{"compound": "fluorinated monoclinic HfO2(001), with 7.6 bridging F per nm²", "system": "N atom (bonded to 2 C and Hf, and to Hf of the surface; one of 2 alike) of intact adsorbed Hf(NMe2)4, coverage 0.95 per nm²", "method": "r²SCAN ΔSCF on r²SCAN+rVV10 geometries", "remark": "not checked against measurements; one of several forms of this termination; the surface is metastable, as it has a lower form", "ΔE_B(N 1s) vs. N bonded to 2 C and 1 Hf in Hf(NMe2)4(g) [eV]": 0.61, "initial-state N 1s binding energy shift (vs. N bound to 2 C and Hf in gaseous TDMAH) [eV]": 1.67, "part of the N 1s core-level shift arising from screening of the core hole, referenced to N bonded to 2 C and Hf in tetrakis(dimethylamino)hafnium vapor [eV]": -1.06}
{"compound": "α-cristobalite SiO2(101) surface with 4.9 F atoms per nm²", "system": "N atom (bonded to 2 C and Zr; one of 3 alike) of intact adsorbed Zr(NMe2)4, adsorption density 0.61 nm⁻²", "method": "HSE06 ΔSCF on r²SCAN+rVV10 geometries", "remark": "not checked against measurements; at best metastable, as a reacted form is lower", "ΔE_b(N 1s) vs. gas-phase Zr[N(CH3)2]4 (N bonded to 2 C and Zr) [eV]": 0.70}